- diamond-cubic Ge (space group Fd-3m), B on Ge's site next to Si on Ge's site, at the measured lattice, charge -1, C3v symmetry, local vibrational mode: the 4th highest of 4: r2SCAN harmonic vibrational wavenumber 324 1/cm, harmonic vibrational frequency with silicon-30 substituted for the defect's silicon-28 atom 318 1/cm, harmonic wavenumber ν̃ after ¹¹B → ¹⁰B isotope substitution of the defect boron atom 326 1/cm
- α-cristobalite SiO2(101) with 4.9 single silanols per nm², band of the O-H stretch of hydrogen-bonded OH bonded to Mo (one mode per cell) at the reacting site after the step O-MoCl3(OH)* + H2O → O-MoCl2(OH)2* + HCl (earlier: MoCl5 binds at O-H and loses Cl as HCl, then H2O replaces the grafted group's Cl with OH, releasing HCl), 1.6 nm² cell: PBEsol (remark: such values missed their lab check in r2SCAN+rVV10; the product may have lower forms) ω_harm 2653 1/cm
- clean Ru(0001), band of the antisymmetric C-H stretch of CH2 bonded to C and three Ru (one mode per cell) at the reacting site before the step ZnEt* → Zn* + Et* (earlier: ZnEt2 dissociates at its bond to Et), simulation cell of 1.0 nm²: PBEsol (remark: such values missed their lab check in r2SCAN+rVV10) ω_harm 2173 1/cm
- amorphous Si3N4 at surface coverages of 4.3 nm⁻² for NH2 and 4.3 nm⁻² for NH, band of the symmetric Si-C stretch of CH3 bonded to Si (one mode per cell) at the reacting site after the step N-H* + SiMe3(NMe2) → N-SiMe3* + HNMe2, simulation cell of 1.2 nm²: PBEsol (remark: such values missed their lab check in r2SCAN+rVV10; one small patch, and a learned potential made the glass; the product may have lower forms; less sure, as it couples to atoms that were held) ω_harm 628 1/cm
- amorphous InGaZnO4 with a surface OH density of 6.9 nm⁻², band of the symmetric Si-Cl stretch of Cl bonded to Si (the 2nd highest in wavenumber of 3 such; one mode per cell) at the reacting site after the step O-H* + Si2Cl6 → O-Si(SiCl3)Cl2* + HCl (SiCl3 = trichlorosilyl), simulation cell of 1.2 nm²: r2SCAN+rVV10 (remark: such values missed their lab check in r2SCAN+rVV10; one small patch, and a learned potential made the glass; the product may have lower forms) ω_harm 453 1/cm, ω_harm (D in place of H) 453 1/cm
- hydroxyl-terminated monoclinic HfO2(-111) with 2.3 terminal and 2.3 bridged OH per nm², band of the bend of OH bonded to two Hf (the higher in wavenumber of 2 such; 2 modes per cell) at the reacting site before the step O-H* + MoF6 → O-MoF5* + HF, simulation cell of 1.3 nm²: PBEsol (remark: such values missed their lab check in r2SCAN+rVV10; other bonds also changed, which the equation doesn't show) intensity-weighted mean harmonic frequency 1138 1/cm
- molybdenite (molybdenum(IV) sulfide) (space group P6_3/mmc, no. 194), C_S–F_S complex, 2H polytype, at the measured lattice, charge 0, C3v symmetry, local vibrational mode: the 2nd highest of 2, 2-fold degenerate: HSE06 harmonic vibrational wavenumber 627 1/cm
- 4H-SiC (space group P63mc), Mg on Si's site next to a vacancy of C, 4H polytype, charge 0, Cs symmetry, local vibrational mode: the 2nd highest of 3, mostly of atoms other than the defect's Mg, in a phonon gap: RPBE at r2SCAN's lattice (remark: its lab check passed, but had no case like this) harmonic vibrational wavenumber 689 1/cm
- ZB gallium(III) arsenide, Si_As–V_As complex, charge 0, C1 symmetry, local vibrational mode: the 3rd highest of 3, mainly a stretch of Ga-Si: RPBE at r2SCAN's lattice harmonic frequency calculated in the 64-atom host supercell with one k-point 349 1/cm
- H/Si(111) (H-capped everywhere but the reacting site), band of the antisymmetric deformation of SiH3 bonded to Si (2 modes per cell) at the reacting site after the step Si2H6(g) → Si2H5* + H* (at two neighbouring top atoms (bare Si and bare Si)), simulation cell of 1.2 nm²: r2SCAN+rVV10 (remark: the product may have lower forms) intensity-weighted mean harmonic frequency 943 1/cm, ω_harm (D in place of H) 676 1/cm
- wurtzite GaN (space group P63mc), B on Ga's site next to Ca on Ga's site, charge -1, Cs symmetry, local vibrational mode: the 2nd highest of 8 found about its light atoms: r2SCAN (remark: the structure may be metastable in r2SCAN) harmonic vibrational wavenumber 887 1/cm, harmonic wavenumber ν̃ after ¹¹B → ¹⁰B isotope substitution of the defect boron atom 916 1/cm
- rutile GeO2 (space group P42/mnm), F on O's site next to Si on Ge's site, charge +1, C2v symmetry, local vibrational mode: the 2nd highest of 2, in a phonon gap: r2SCAN (remark: its lab check passed, but had no case like this; may lie within the host's longitudinal optical band) harmonic vibrational wavenumber 483 1/cm
- clean Mo(110), band of the antisymmetric deformation of CH3 bonded to C (one mode per cell) at the reacting site before the step Et* → CH2=CH2* + H* (earlier: Et is adsorbed alone), simulation cell of 1.1 nm²: PBEsol (remark: such values missed their lab check in r2SCAN+rVV10) ω_harm 1254 1/cm
- periclase (magnesia), B_Mg defect, charge +1, C3v symmetry, local vibrational mode: the highest of 3, 2-fold degenerate: HSE06 at r2SCAN's lattice (remark: its lab check passed, but had no case like this) harmonic vibrational wavenumber 1177 1/cm
- zinc blende indium(III) phosphide (space group F-43m, no. 216), N_P–H_i complex, charge +1, C3v symmetry, local vibrational mode: the 2nd highest of 4, a bend or wag of H across its bond to N, 2-fold degenerate: HSE06 at r2SCAN's lattice harmonic frequency calculated in the 64-atom host supercell with one k-point 838 1/cm